TiCo3Pd5 (space group Imm2, no. 44)
functional: EAM (force field)
G_VRH: 54.67 GPa
VRH-averaged elastic modulus E: 148.9 GPa
Poisson's ratio from the Hill-averaged bulk and shear moduli: 0.362
vL (polycrystal): 5.034 km s⁻¹
speed of sound (shear waves, polycrystal): 2.342 km s⁻¹
Debye temperature ΘD from the average sound velocity: 325.7 K